With SCAN+rVV10, we obtain for PdAuIn [Imma] (remark: doubtful) a density of states within about 0.2 eV of the Fermi level of 0.237 states/eV per atom.
With PBEsol, we obtain for Hf2PdSi2 [#12] (remark: without LO-TO splitting) a highest zone-center phonon of 465 cm⁻¹.
With PET-OMAD-S (machine-learned potential), we obtain for ordered Hg0.5Zn0.5Se0.5Te0.5 [#31] (+1% uniaxial deformation along [100]) an energy relative to the unstrained cell of 0.377 meV/atom and a uniaxial stress, positive in tension of 0.434 GPa.
Calculations on Fe5In [Cmmm] with PBEsol yield a formation energy of 0.16 eV per atom.
With PBEsol, we obtain for FeRu7 [#225] a density of states within about 0.2 eV of the Fermi level of 1.065 states/eV per atom, a spin polarisation near the Fermi level of -16.77 % and a largest spin moment on one atom of 1.569 μB.
With PBEsol, we obtain for Be2CuInTe4 [#121] a lowest optical phonon at the zone centre (negative if imaginary) of 66.91 cm⁻¹.
With HSE06, we obtain for ordered In0.75Al0.25Sb [#10] a density of states within about 0.2 eV of the Fermi level of 0.497 states/eV per atom.
Calculations on AlCu3 [#194] (-2.25% equibiaxial strain in (10-10), other strain components zero) with r2SCAN yield a mean distance to the nearest neighbour of 2.513 Å, a shortest distance from Cu to its first shell of neighbours of 2.507 Å and a longest distance from Cu to its first shell of neighbours of 2.583 Å.
Calculations on C2SiTa [#156] (ε_biax = +1.6% in the (0001) plane) with r2SCAN yield a strain normal to the (0001) plane of -1.089 %.
Calculations on Gd2InZn2 [#127] with r2SCAN yield a formation energy of -0.47 eV per atom.
With PBE0, we obtain for Cd6S5Te [#157] a theoretical smallest direct gap of 2.578 eV.
Calculations on Ca6Cd2N [#225] with LDA (VWN) yield a density of states within about 0.2 eV of the Fermi level of 0.878 states/eV per atom.
Calculations on Ir4Mg2Si4Sr [#121] (-1% uniaxial deformation along [100]) with PET-MAD-S 1.6 (machine-learned potential) yield a volume of 17.8 Å³ per atom.
Calculations on GdSn3 [#123] (-1% uniaxial deformation along [110]) with MS0 yield a magnetic moment of 0.00 μB per atom.
Calculations on Co3CuNi3Pt [#69] with MACE-MPA-0 (machine-learned potential) yield a bulk modulus of 198 GPa.
With PET-OMat-S (machine-learned potential), we obtain for MnPdPtNi [Pmmm] a volume of 13.9 Å³ per atom.
Calculations on Co6TaW [#107] with GAM yield a formation energy of 0.15 eV per atom.
With r2SCAN, we obtain for ordered Ga0.5Al0.5P [#8] a formation energy of -0.62 eV per atom.
With SevenNet-0 (machine-learned potential), we obtain for CuPt5 [#187] a volume of 15.2 Å³ per atom.
With PBE0, we obtain for Ag2Se3Sn [#36] (ε_biax = -1.5% in the (001) plane) a theoretical band gap of 1.34 eV. Measurements on unstrained Ag2Se3Sn (phase not stated) find a band gap of 0.81 eV (293 K, photoelectric gap, photoconductivity).
Calculations on Fe3Mn [#225] with PBEsol yield a magnetic moment of 1.78 μB per atom.
With rev-vdW-DF2, we obtain for 1T-VTe2 [P-3m1] (+1% uniaxial strain along [0001]) (remark: doubtful) a magnetocrystalline anisotropy (positive for an easy axis) of -0.203 meV/atom.
Calculations on C22H12N2O2S [P-1] (at 1.5 GPa) with PBEsol+D3(BJ) (remark: doubtful) yield a hole mass (harmonic mean over directions) of 5.432 m_e.
Calculations on Al4NbNi2Ti [#25] with HSE06 yield a volume of 14.3 Å³ per atom.